PBE+D3(BJ) gives ordered W$_{0.75}$Mo$_{0.25}$S$_2$ (space group No. 25) (biaxially strained by -3.6% in the (010) plane) an energy relative to the unstrained cell of 46.11 meV/atom and a mean in-plane stress, positive in tension of -12.32 GPa.